When Hf2GaAl (Cmmm) (+2% biaxial strain in the (010) plane) is calculated with PET-OMAD-S (machine-learned potential), the strain-induced change in total energy is 8.574 meV atom⁻¹ and the average in-plane stress (tensile positive) is 3.441 GPa.

We ran DFT-PBEsol on SnGeO4 (Cmmm) (under biaxial strain of +1.5% in the (001) plane, other dimensions fixed) and found that its strain-induced change in total energy is 5.709 meV atom⁻¹ and its average in-plane stress (tensile positive) is 5.921 GPa.

We ran MACE-MPA-0 (machine-learned potential) on a two-dimensional crystal of AsSbSeTe2 (isotropic in-plane strain of +1.5%) and found that its strain-induced change in total energy is 2.972 meV atom⁻¹ and its average in-plane stress (tensile positive) is 1.041 N/m.

When VMoO5 (P4/n) (applied [001]–[110] shear of +3.6%) is calculated with PET-OMat-S (machine-learned potential), the strain-induced change in total energy is 0.816 meV atom⁻¹ and the shear stress σs is 0.594 GPa.

When CuAu-ordered InGaSb2 (+1.6% [100] uniaxial strain) is calculated with PET-OMat-S (machine-learned potential), the strain-induced change in total energy is 1.443 meV atom⁻¹ and the uniaxial tensile stress (negative in compression) is 0.869 GPa.

We ran SevenNet-l3i5 (machine-learned potential) on WMoO6 (P4/n) (+1.5% biaxial strain in the (001) plane, other dimensions held) and found that its strain-induced change in total energy is 3.290 meV atom⁻¹ and its average in-plane stress (tensile positive) is 3.674 GPa.

We ran SevenNet-0 (machine-learned potential) on a two-dimensional crystal of NiSe (isotropic in-plane strain of +2%) and found that its strain-induced change in total energy is 1.300 meV atom⁻¹ and its average in-plane stress (tensile positive) is 0.316 N/m.

We ran DFT-PBEsol on BaSrTi2O6 (Fm-3m) (+3% [111] uniaxial strain) and found that its strain-induced change in total energy is 9.686 meV atom⁻¹ and its uniaxial tensile stress (negative in compression) is 8.429 GPa.

When BiIr2NbS8 (Pmn21) (-2% (001) biaxial strain) is calculated with r2SCAN+D3(BJ), the strain-induced change in total energy is 10.89 meV atom⁻¹ and the average in-plane stress (tensile positive) is -4.343 GPa.

When V3GeTe5Se (Fmm2) (applied [010]–[001] shear of +4.5%) is calculated with PET-MAD-S 1.6 (machine-learned potential), the strain-induced change in total energy is 7.345 meV atom⁻¹ and the shear stress σs is 2.478 GPa.

We ran PET-MAD-S 1.6 (machine-learned potential) on zircon-type ScPO4 (+1.5% [110] uniaxial strain, lateral dimensions fixed) and found that its strain-induced change in total energy is 1.369 meV atom⁻¹ and its uniaxial tensile stress (negative in compression) is 2.711 GPa.

When SnSiGeAs4 (P2) (-1% biaxial strain in the (001) plane) is calculated with SevenNet-l3i5+D3(BJ) (machine-learned potential), the strain-induced change in total energy is 1.084 meV atom⁻¹ and the average in-plane stress (tensile positive) is -0.726 GPa.